Calculated properties

With PBEsol on HSE06 geometries, we obtain for Ti on Hf's site next to interstitial O in HfO2 (Pca21) (charge -1, spin 1/2, about C1 symmetry, nucleus: Hf with 8 O at 2.05 to 2.39 Å, 4.37 Å from the atom with the most spin) (remark: this charge is never the stable one; the electron may be partly the host's own) a Voronoi spin population of the atom of 0.014 electrons.